Simulation summary

[PBE] cubic LiCu3TiS4 [P-43m, No. 215]: ΔH_f = -0.9 eV/atom
[r2SCAN+U] cubic Mg2HfO4 [Fd-3m, No. 227]: ΔH_f = -3.3 eV/atom
[LDA] tetragonal SmPb2Sn [P4/mmm, No. 123]: ΔH_f = -0.4 eV/atom
[r2SCAN] CsY2F7 [Cmmm]: ΔH_f = -4.1 eV/atom
[HSEsol] orthorhombic LiAlS2 [Pmc21, No. 26]: ΔH_f = -1.4 eV/atom
[r2SCAN] rhombohedral Th3Be2Ge2C [R-3m, No. 166]: ΔH_f = -0.6 eV/atom
[r2SCAN] rhombohedral CoAl3O6 [R3, No. 146]: ΔH_f = -2.8 eV/atom
[r2SCAN+rVV10] cotunnite-type CaH2 [Pnma, No. 62]: ΔH_f = -0.7 eV/atom [experiment: formation enthalpy = -0.643 eV/atom (orthorhombic)]